Simulation summary

Compound, System, Method, Remark, Result
"methylated amorphous SiO2 (a model of SiOCH), with 2.8 Si-CH3 and 1.4 OH per nm²", "reaction O-[C4H12NSi]* + HfCl4 → O-HfCl3* + [C4H12NSi]Cl at a full inhibitor layer of bis(dimethylamino)dimethylsilane (bound by SiMe2(NMe2)2 + H* → SiC4H12N* + C2H7N; 0.7 per nm²), 1.45 nm² cell", HSE06-D3(BJ)//r2SCAN+rVV10, not checked against measurements; one patch of a glass that a learned potential made; the slab may have a lower form, "transition-state energy relative to the separated reactants 1.33 eV; transition-state energy relative to the adsorbed state 2.01 eV; ΔE, separated reactants → adsorbed products -0.80 eV; reaction energy from the separated reactants to the separated products 0.07 eV"
clean Ru(0001), "reaction Ru(chd)(CO)3 → Ru(chd)(CO)2* + CO* (Ru(chd)(CO)3 = tricarbonyl(1,3-cyclohexadiene)ruthenium) at a full inhibitor layer of pyridine (bound by pyridine → pyridine*; 2.5 per nm²), less one molecule per cell,, 1.57 nm² cell", r2SCAN+rVV10, "not checked against measurements; from a constrained structure, not a true saddle; other bonds change too", "transition-state energy relative to the separated reactants -4.04 eV; ETS(inhibited) − ETS(uninhibited), each at its best site 0.02 eV"
amorphous Si3N4 with surface densities of 4.3 NH2 and 4.3 NH per nm², "reaction N-H* + Ru(tmm)(CO)3 → N-Ru(CO)3(tmm·H)* (Ru(tmm)(CO)3 = tricarbonyl(trimethylenemethane)ruthenium) at a full inhibitor layer of hexafluoroacetylacetone (enol) (bound by Hhfac + NH2* → C5HO2F6* + NH3; 1.7 per nm²), less one molecule per cell,, 1.16 nm² cell", r2SCAN+rVV10, not checked against measurements; its edge-sharing tetrahedra may be unusually reactive; one patch of a glass that a learned potential made; the slab has a lower form, "transition-state energy relative to the separated reactants 0.39 eV; transition-state energy relative to the adsorbed state 1.16 eV; ETS(inhibited) − ETS(uninhibited), each at its best site 0.01 eV; ΔE, separated reactants → adsorbed products -0.40 eV"
non-crystalline Al2O3 with 7.2 surface OH groups per square nanometer, "reaction O-H* + Mo(NtBu)2(NMe2)2 → O-Mo(NtBu)2(NMe2)* + HNMe2 (Mo(NtBu)2(NMe2)2 = bis(tert-butylimido)bis(dimethylamido)molybdenum) at a full inhibitor layer of bis(dimethylamino)dimethylsilane (bound by SiMe2(NMe2)2 + H* → SiC4H12N* + C2H7N; 1.8 per nm²), 1.11 nm² cell", rev-vdW-DF2//r2SCAN+rVV10, not checked against measurements; an unconfirmed saddle; one patch of a glass that a learned potential made; the slab has a lower form, "transition-state energy relative to the separated reactants 0.80 eV; ETS(inhibited) − ETS(uninhibited), each at its best site 1.69 eV"